When type-B CoSi$_{2}$ on silicon doped at 2 × 10²⁰ cm⁻³ with boron occupying 1/3 of the sites in plane 1 is calculated with VASP (PBE), the depth at which the Fermi level lies in the slab's own bands is 0.00 eV, the decimal logarithm of the specific contact resistivity ρ$_{c}$ on the n-doped semiconductor is -8.33 Ω cm² and the log10 of the p-type specific contact resistivity is -9.02 Ω cm².